Calculated properties

We ran r2SCAN+rVV10//rev-vdW-DF2 on MeCpH adsorbed on Si-terminated HfSi(210) (axes b < c < a) (MeCpH: 1-methylcyclopentadiene) (remark: the same calculation in rev-vdW-DF2 missed its lab check on binding energies) and found that its ΔG$_{ads}$ (harmonic approximation, 200 °C, 10 Pa) is 0.06 eV, its ΔG$_{ads}$ (harmonic approximation, 300 °C, 10 Pa) is 0.35 eV and its ΔG$_{ads}$ (harmonic approximation, 400 °C, 10 Pa) is 0.63 eV.

When an O atom (bonded to 1 In and 3 Zn; 3.52 Å from the defect) at an O vacancy (charge 0; the missing O was bonded to 2 In and 2 Zn; nearest metals Zn at 1.5 Å, Zn at 1.6 Å, In at 2.3 Å, In at 2.6 Å and Zn at 2.9 Å) in amorphous In-Zn-O with In:Zn = 1:2 is calculated with r2SCAN (remark: such values missed their lab check; a learned potential made the glass), the ¹⁷O NMR quadrupolar coupling parameter C_Q is 3.60 MHz and the EFG tensor asymmetry is 0.50.

We ran r2SCAN+rVV10 on wurtzite AlN co-doped with B (4.17% of cation sites) and La (4.17% of cation sites) (σ = 0, single SQS configuration, Al$_{44}$B$_{2}$La$_{2}$N$_{48}$) and found that its average AIM (Bader) charge of La is 1.79 e.

We ran r2SCAN+rVV10 on HNMe2 adsorbed on bare monoclinic ZrO2(001) (coverage 0.93 per nm², intact) (remark: the surface is metastable, as it has a lower form) and found that its adsorption-induced deformation energy of the surface is 0.26 eV, its energy cost of distorting the adsorbate from its free geometry to its adsorbed geometry is 0.03 eV, its interaction term of the adsorption energy, with adsorbate and surface in their deformed geometries is -1.90 eV and its nonlocal dispersion contribution to the adsorption energy is -0.29 eV.

We ran r2SCAN ΔSCF on r2SCAN+rVV10 geometries on a Co atom (in C2CoNO3; bonded to N and 2 C, and to N of the surface) of the adsorbed product of the step Co(CO)3(NO) → Co(CO)2(NO)* + CO on β-Si3N4(0001) with 6.0 NH2 and 6.0 NH per nm² (coverage 0.67 per nm²) (remark: its lab check passed, but had no case like this; its calibration, in a metal, may not carry over; the product may have lower forms; less sure, as electrons probably drifted into a level that the hole pulls down; less sure for a transition metal in a compound) and found that its Co 2p3/2 core-level binding energy (CLBE, from the surface's pre-adsorption vacuum level, aligned to one measured peak) is 784.62 eV.

When polar orthorhombic (Pca21) ZrO2 with In on 6.25% of the cation sites and compensating vacancies on 1.56% of the O sites ((111) film at -2% biaxial strain, one quasi-random Zr30In2O63 cell, uniform polarization reversal through the tetragonal structure) is calculated with LDA (remark: not checked against measurements), the barrier height for polarization switching is 21.8 meV per formula unit, the energy of the switched state relative to the initial state, with the dopant sites unchanged is 6.4 meV per formula unit and the P$_{sp}$ (half the switching charge along c) is 54.0 μC cm⁻².

When the reaction In* + 3 F* + CH3CN(g) → In vacancy + InF3(CH3CN)(g) at a top In atom (originally bonded to 6 F) on (01$\bar{1}$2) InF$_{3}$ (surface unit cell of 1.17 nm²) is calculated with HSE06-D3(BJ)//r2SCAN+rVV10 (remark: not checked against measurements), the overall reaction energy per removed atom is 3.73 eV.

When Li at the Al position in cubic ordered In$_{0.25}$Al$_{0.75}$P [P$\bar{4}$3m, cubic] (atomically ordered alloy) is calculated with r2SCAN, the shortest Li–P bond length, q = +4 is 2.52 Å, the off-center distance of the Li dopant, charge state +4 is 2.45 Å, the shortest Li–P bond length, q = -1 is 2.39 Å, the off-center distance of the Li dopant, charge state -1 is 0.08 Å, the shortest Li–P bond length, q = -2 is 2.41 Å and the off-center distance of the Li dopant, charge state -2 is 0.01 Å.

When an O atom (bonded to 2 In and 2 Zn; 2.65 Å from the defect) at an O vacancy with one H 3.4 Å away (charge -1; as H on metal; the missing O was bonded to 3 In and 1 Zn; the metals nearest to the vacant site are Zn at 1.6 Å, In at 1.9 Å, In at 1.9 Å, In at 2.8 Å and In at 3.4 Å) in amorphous In-Zn-O with In:Zn = 1:1 is calculated with HSE06 on r2SCAN geometries (remark: such values missed their lab check; a learned potential made the glass; it may ionize in a larger cell; metals trap two of the electrons, and in HSE06 such forms are almost never as stable as charge +1), the ¹⁷O NMR quadrupolar coupling parameter C_Q is 2.22 MHz.

When polar orthorhombic (Pca21) Hf0.5Zr0.5O2 with Y on 3.12% of the cation sites and P on 3.12% of the cation sites (stress-free, one quasi-random Hf15Zr15YPO64 cell, uniform polarization reversal with the polar and spacer layers swapping roles) is calculated with r2SCAN+rVV10 (remark: this method missed its lab check; another path to the same state is lower; real films switch at far lower fields), the intrinsic coercive field from the maximum slope of the switching path, forward is 15.1 MV/cm and the backward intrinsic coercive field (maximum-slope estimate from the switching path) is 9.6 MV/cm.

When [Hf(C$_{2}$H$_{4}$NO$_{2}$)(C$_{2}$H$_{5}$NO$_{2}$)(OH)(H$_{2}$O)$_{3}$]²⁺(aq) (pentagonal bipyramidal, singlet, ligand bound by 1 amine N and 2 carboxyl O, protonated at amine N; ligand, in any protonation state: glycinate) is calculated with ωB97M-V/SMD//B3LYP-D4 with no outer waters, the lowest Hf–O(carboxyl) Wiberg bond index is 0.44, the max WBI(Hf–O_carboxyl) is 0.55, the Wiberg bond order between hafnium and the ligand's amine nitrogen is 0.41, the Wiberg bond order of the Hf–hydroxide bond is 1.06, the lowest Hf–OH2 Wiberg bond index is 0.35 and the maximum hafnium–water bond order (Wiberg) is 0.40.

When the gas-phase conversion of NbF$_{4}$I to NbF$_{3}$I$_{2}$ via protonolysis by HI with release of HF is calculated with ωB97M-V//ωB97X-D3(BJ), the Eckart κ(T) for the highest transition state at T = 100 °C is 1.2, the Eckart κ(T) for the highest transition state at T = 200 °C is 1.1, the Eckart κ(T) for the highest transition state at T = 300 °C is 1.1 and the Eckart κ(T) for the highest transition state at T = 400 °C is 1.1.

We ran r2SCAN+rVV10 on 4L GaS (AbbA/CaaC/AccA/CaaC) (site letters run upward through the stack, cations lowercase and anions uppercase) (remark: not checked against measurements) and found that its vacuum-aligned VBM (upper-side vacuum as zero, at 0.03 of the Γ-to-K path) is -5.974 eV, its fraction of the VBM probability density in layer 1 from the bottom is 14 %, its fraction of the VBM probability density in layer 2 from the bottom is 37 %, its fraction of the VBM probability density in layer 3 from the bottom is 35 %, its fraction of the VBM probability density in layer 4 from the bottom is 13 % and its conduction band minimum at M relative to the top vacuum level is -3.904 eV.

When antipolar Pbca-HfO$_{2}$ with 3.12% of the host cations replaced by scandium and 3.12% by vanadium (σ = 0, single SQS configuration, Hf$_{30}$ScVO$_{64}$) is calculated with LDA (remark: not checked against measurements), the calculated band gap (counting any defect levels) is 1.8 eV.

When the H$_{3}$PO$_{4}$-assisted Si-N hydrolysis step in aqueous etching of SiBN (modeled by the SiF$_{3}$-NHBH$_{2}$ cluster) (microsolvated by 3 extra waters, 1 mol/L etchant, associative route) is calculated with ωB97M-V/C-PCM//B3LYP-D4 (remark: this method missed its lab check; ωB97M-V's Si-N barriers are far below those from measured etch rates), the Gibbs free energy barrier at 25 °C (largest rise from the reactants or any preceding minimum) is 79.5 kJ mol⁻¹ and the lg(k/s⁻¹) per bond from Eyring theory at 25 °C and c(etchant) = 1 mol/L is -1.1.

When an O atom (neighbours Ga at 1.84 Å (which has 4 O), Ga at 1.88 Å (5 O), In at 2.18 Å (5 O)) in amorphous phase of In-Ga-Zn-O with 1:2:1 cation stoichiometry (defect-free, melt-quenched sample 5) is calculated with r2SCAN (remark: not checked against measurements; a learned potential made the glass), the O 1s binding energy shift without final-state effects, relative to the O average in the defect-free film is 0.08 eV.

We ran PBEsol ΔSCF on r2SCAN geometries on Re at the W position paired with the H interstitial in 2H-tungsten(IV) selenide (2H polytype, at the measured lattice, charge 0, atom: Re with 6 Se at 2.44 to 2.58 Å and 2 W at 2.97 to 2.99 Å, part of the defect) (remark: such values missed their lab check, which had only other elements; the frozen core may make Re's shifts too large) and found that its Re 4f binding energy minus that of rhenium substituting for tungsten in charge state +1 is -1.18 eV.

We ran r2SCAN+rVV10 on the N interstitial in galena (lead monosulfide) (remark: the spin is unsure; a lower state may be missing) and found that its number of unpaired electrons in the 0 charge state is 1, its number of unpaired electrons in the -1 charge state is 0.0 and its N local moment for q = 0 (PAW sphere) is 0.23 μ_B.

We ran HSE06 on N on O's site near the interface of amorphous Al2O3 on amorphous InGaZnO4 (2.7 Å into the amorphous InGaZnO4 from interface 2, at a site bonded to 1 Ga + 2 In + 1 Zn) (remark: one site in one model; a metastable level; includes a wider rearrangement of the stack; this method missed its lab check; includes rebonding) and found that its Franck–Condon (vertical) transition level from charge 0 to -1, above E$_{v}$ of a-InGaZnO$_{4}$ is 2.72 eV, its relaxation energy after the vertical transition from charge 0 to -1 is 1.43 eV, its Franck–Condon (vertical) transition level from charge -1 to 0, above E$_{v}$ of a-InGaZnO$_{4}$ is 0.36 eV, its relaxation energy after the vertical transition from charge -1 to 0 is 0.93 eV and its mass-weighted displacement ΔQ between charge states 0 and -1 is 9.5 amu^½ Å.

We ran ωB97X-D3(BJ) on the gas-phase proton-transfer ligand exchange between WO$_{2}$Cl$_{2}$ and HN(CH$_{3}$)$_{2}$ forming WO$_{2}$(N(CH$_{3}$)$_{2}$)Cl + HCl and found that its interatomic distance R(W-N) of the newly created bond in the first product is 1.91 Å, its Mayer bond order of the new W-N bond in the first product is 1.19, its Hirshfeld atomic charge of tungsten in product 1 is 0.77 e, its r_H–Cl (new bond in product 2) is 1.28 Å and its Mayer bond order between the newly bonded H and Cl atoms in the second product is 0.99.

When F at the O position paired with an O-site vacancy in corundum (aluminum(III) oxide) (overall spin moment 1 μB when the defect charge is 0, 0 μB when it is -1) is calculated with HSE06 (remark: such values missed their lab check), the full width at half maximum of the emission band at 0 K for hole capture at charge -1 is 0.73 eV.

When the gas-phase dissociative electron attachment e⁻ + Mg(tBu)2 → Mg(tBu) + tBu⁻ is calculated with r2SCAN-D4//ωB97X-D3(BJ) (remark: not checked against measurements), the thermochemical threshold E$_{th}$(0 K) is 1.80 eV.

We ran r2SCAN on cleavage fracture on a (111) plane decorated with P_Rh substitutional defects in cubic elemental rhodium (Rh) [Fm$\bar{3}$m, cubic] (P coverage 4.0 atoms nm⁻² or 1 per 4 primitive 1×1 cells, no net cell charge, cleavage through a 2.19 Å interlayer gap) and found that its tensile stress across the cleavage plane when rigidly opened by 0.25 Å is 25.5 GPa, its tensile stress across the cleavage plane when rigidly opened by 0.45 Å is 29.6 GPa, its tensile stress across the cleavage plane when rigidly opened by 0.65 Å is 27.6 GPa, its tensile stress across the cleavage plane when rigidly opened by 0.9 Å is 22.5 GPa, its tensile stress across the cleavage plane when rigidly opened by 1.4 Å is 12.7 GPa and its tensile stress across the cleavage plane when rigidly opened by 2.2 Å is 4.12 GPa.

When B interstitial near the amorphous Al$_{2}$O$_{3}$/amorphous InGaZn$_{4}$O$_{7}$ interface (depth of 1.2 Å in amorphous InGaZn$_{4}$O$_{7}$ from interface 1, 3 O neighbor(s) in charge state +3, 3 O neighbor(s) in charge state +1) is calculated with HSE06 (remark: one site in one model; a metastable level; the glass itself may hold the carrier; includes a wider rearrangement of the stack; not converged with the cell's size; its depth differs with its charge; this method missed its lab check), the ε(+2/+1) − E$_{VBM}$, a-InGaZn$_{4}$O$_{7}$ is 1.56 eV, the separation between the amorphous InGaZn$_{4}$O$_{7}$ conduction-band edge and the +2/+1 trap level, E$_{C}$ − E$_{t}$ is 0.91 eV, the ε(+2/+1) − E$_{VBM}$, a-Al$_{2}$O$_{3}$ is 1.38 eV and the separation between the amorphous Al$_{2}$O$_{3}$ conduction-band edge and the +2/+1 trap level, E$_{C}$ − E$_{t}$ is 4.06 eV.

We ran r2SCAN molecular dynamics on the recoil ejection of O from the surface of Si$_{0.5}$Ge$_{0.5}$(100)-(2×1) with one H on each dimer atom, then O added at 6.5 per nm² (kick along the outward normal to O, 1 O-Ge and 1 O-Si bonds to the surface, 1.23 Å below the highest atom, 1.22 nm² cell at 0 K) (remark: not checked against measurements; from the kinematics of one elastic head-on hit from behind, so not a sputtering threshold) and found that its lowest helium ion kinetic energy that can impart the threshold recoil is 17.3 eV, its lowest neon ion kinetic energy that can impart the threshold recoil is 11.3 eV, its lowest argon ion kinetic energy that can impart the threshold recoil is 13.6 eV, its lowest krypton ion kinetic energy that can impart the threshold recoil is 20.6 eV, its lowest xenon ion kinetic energy that can impart the threshold recoil is 28.7 eV and its electron energy E$_{e}$ required to produce the threshold recoil in a head-on elastic collision is 75.4 keV.

When an ordered alloy with Te substituting for 1 of 16 Mo atoms in molybdenum (Mo) [Im$\bar{3}$m, cubic] (charge-neutral Mo$_{15}$Te cell with Pm-3m symmetry, uniaxial tensile loading along [100], all other stress components relaxed to zero) is calculated with PBEsol, the true tensile stress at 1% strain is 2.95 GPa, the true tensile stress at 2.5% strain is 6.99 GPa, the true tensile stress at 5% strain is 12.9 GPa, the true tensile stress at 7.5% strain is 17.7 GPa, the true tensile stress at 10% strain is 20.8 GPa and the true tensile stress at 12.5% strain is 22.2 GPa.

When a layer of atomic H on the Al-terminated γ-TiAl(110) surface (indices of the four-atom cell, 10.2 H atoms/nm²) is calculated with r2SCAN+rVV10 on rescaled rev-vdW-DF2 geometries (remark: the same calculation in rev-vdW-DF2 missed its lab check on pure metals; the slab may have a lower magnetic state), the integral adsorption energy per H atom relative to ½ H$_{2}$(g), negative if exothermic is -0.44 eV.

When a surface O atom (bonded to 2 La, and to Zr of the adsorbate; 0.2 Å below the adsorbate-free surface's top heavy atom) beside the adsorbed product of the step O-H* + Zr(NEtMe)4 → O-Zr(NEtMe)3* + HNEtMe on La$_{2}$O$_{3}$(0001) (hexagonal, hydroxylated, 10.0 OH/nm²) (adsorbed at a surface density of 0.83 × 10¹⁴ per cm²) is calculated with r2SCAN on r2SCAN+rVV10 geometries (remark: one of several forms of this termination; the surface is metastable, as it has a lower form; the product may have lower forms; a little less sure, as it converged slowly), the Q$_{Bader}$ of O (final state, incl. core-hole charge) is -0.80 e.

We ran r2SCAN+rVV10 on the reaction AsH2C(CH3)3(g) → AsH2* + C(CH3)3* (dissociative adsorption; AsH2 goes to the Ga atom and C(CH3)3 to the Sb atom) at two bonded surface atoms (bare Ga and bare Sb) on clean (110) face of GaSb (surface cell area 1.58 nm²) and found that its zero-point vibrational energy (ZPVE) correction to the adsorption energy of the reactant before it reacts is 0.02 eV and its zero-point vibrational energy (ZPVE) correction to the reaction energy of the product relative to the separated reactants is -0.03 eV.

We ran ωB97M-V/SMD//B3LYP-D4 on In-As bond breaking by OH⁻(aq) in InAs modeled as an In(OH)$_{2}$(H$_{2}$O)-AsH$_{2}$ cluster (1 M etchant, +2 explicit H2O, hydrolytic cleavage) (remark: this method missed its lab check; the change with temperature is unreliable; the metal has fewer neighbors than in many solids, so may react far more easily than its film; the metal may hold too few waters; ωB97M-V's barriers on metals are below measured ones) and found that its Gibbs free energy barrier at 80 °C (largest rise from the reactants or any preceding minimum) is 111.7 kJ mol⁻¹ and its lg(k/s⁻¹) per bond from Eyring theory at 80 °C and c(etchant) = 1 mol/L is -3.7.

When a gain peak (mostly the symmetric C-H stretch of CH2 bonded to C and O) in the infrared difference spectrum (after less before, reacting groups only, field normal to the surface, 20 cm-1 line width) of the step O-H* + Si(OEt)4 → O-Si(OEt)3* + EtOH on OH-terminated amorphous InGaZnO$_{4}$ (6.9 OH nm⁻²) (1.2 nm² supercell) is calculated with r2SCAN+rVV10 (remark: not checked against measurements; one small patch, and a learned potential made the glass; the product may have lower forms), the IR intensity gain per cell, expressed as a single line of equal peak height is 21 km/mol.

When Sb at the coincidence-site interface joining Mo(001) to TiN(001) (areal solute density 1/0.79 nm⁻², commensurate 8:9 surface cells, θ = 45°, ε(TiN) = -0.7%, -0.7%) is calculated with PBEsol (remark: not checked against measurements; an idealized interface, with no sites tried inside the TiN), the min E$_{seg}$ vs. substitutional solute in bulk Mo (E$_{seg}$ < 0: segregation favored) is -1.43 eV.